DFT results

α-Tm2Si2O7 / DFT (r2SCAN) / electron band mass 0.52 m0